First-principles data

Within PBE+D3(BJ), orthorhombic AsGaInP (space group Pmm2) (+1% biaxial strain in the (100) plane) is found to have an energy relative to the unstrained structure of 2.124 meV/atom and a ⟨σ∥⟩ (tension positive) of 1.376 GPa.
Within mBJ, tetragonal Hf3Se8Zr (space group P-42m) (remark: doubtful) is found to have an orientationally averaged effective hole mass (harmonic average) of 0.409 mₑ.
Within revPBE+D3(BJ)-ATM, trigonal InN2Sc (space group P3m1) (-3% biaxial strain in the (0001) plane, other dimensions held) (remark: without LO-TO splitting) is found to have a highest optical phonon frequency at Γ of 616 cm⁻¹.
Within HSE06@PBE, monoclinic CdMg2Se8Sn5 (space group Pm) is found to have a calculated smallest direct gap of 1.187 eV.